The Ru-Cl pair (Ru on Mo's site and Cl on Mo's site) in Mo (space group Im-3m) (108-site supercell, pair separation 3.25 Å, lattice-site separation 3.15 Å, 2 common host neighbors) was studied in r2SCAN meta-GGA, where its closest Cl-Mo contact equals 2.50 Å and its displacement of Cl from the ideal lattice site equals 0.34 Å.